Simulation summary

Calculations on Sn/Ta(100) (single adatom) with RPBE (remark: the same calculation in r2SCAN+rVV10 missed its lab check on metal adatoms) yield an adatom binding energy relative to the free atom (negative = bound) of -4.417 eV.
With r2SCAN+rVV10, we obtain for an individual platinum atom adsorbed on the (111) surface of silver under an equibiaxial compressive strain of 3% (remark: this method missed its lab check on metal adatoms) an adatom binding energy relative to the free atom (negative = bound) of -3.968 eV.
With r2SCAN+rVV10, we obtain for a single W adatom on Al(111) with Ta in a quarter of its top layer (remark: this method missed its lab check on metal adatoms; the adatom is metastable, as it's lower once it enters or rearranges the surface; the added element's arrangement is assumed) an adatom binding energy relative to the free atom (negative = bound) of -4.054 eV.
With RPBE, we obtain for an isolated manganese adatom on the (110) surface of copper subjected to 1.5% tensile biaxial strain (remark: the same calculation in r2SCAN+rVV10 missed its lab check on metal adatoms) an adatom binding energy relative to the free atom (negative = bound) of -2.480 eV.
Calculations on a single Co adatom on Ru(0001) with Zn in a quarter of its top layer with r2SCAN+rVV10 (remark: this method missed its lab check on metal adatoms; the slab's magnetism may be an artefact; the added element's arrangement is assumed) yield an adatom binding energy relative to the free atom (negative = bound) of -3.946 eV.
With GGA-PBEsol, we obtain for a single Ru adatom on Pt(111) under 1.5% of biaxial compression (remark: the same calculation in r2SCAN+rVV10 missed its lab check on metal adatoms) an adatom binding energy relative to the free atom (negative = bound) of -5.104 eV.
Calculations on Y/Au(100) (single adatom) with r2SCAN+rVV10 (remark: this method missed its lab check on metal adatoms; the adatom is metastable, as it's lower once it enters or rearranges the surface) yield an adatom binding energy relative to the free atom (negative = bound) of -5.587 eV.
Calculations on a single P adatom on monolayer WS2 with r2SCAN+rVV10 (remark: not checked against measurements) yield an adatom binding energy relative to the free atom (negative = bound) of -0.569 eV.